Simulation summary

| Crystal | Case | Theory | Distance from the Hf centre to the nearest ligand C atom [Å] | Longest center-to-ligand Hf–C distance [Å] | Hf(center)–O(ligand) distance [Å] | Cyclopentadienyl–hafnium–cyclopentadienyl angle [deg] | Minimum cyclopentadienyl–hafnium–oxygen angle [deg] | ∠(Cp–Hf–O)_max [deg] |
|---|---|---|---|---|---|---|---|---|
| gaseous HfCp2(OMe)2 | name: bis(cyclopentadienyl)dimethoxohafnium | ωB97X-D3(BJ) | 2.529 | 2.546 | 1.974 | 129 | 105 | 108 |